First-principles data

With r2SCAN+rVV10, we obtain for the band of the B-O stretch of O bonded to B and Hf (mixed with the B-O stretch of O bonded to B and Si; one mode per cell) at the reacting site after the step B-O-H* + Hf(NMe2)4 → B-O-Hf(NMe2)3* + HNMe2 (earlier: BCl3 binds at O-H and loses Cl as HCl, then H2O replaces the grafted group's Cl with OH, releasing HCl (twice)) on hydroxylated α-cristobalite SiO2(101) (single silanols, 4.9 OH/nm²) (1.6 nm² cell) (remark: not checked against measurements; the product may have lower forms) an IR band intensity per simulation cell (electric field along the surface normal) of 160 km/mol.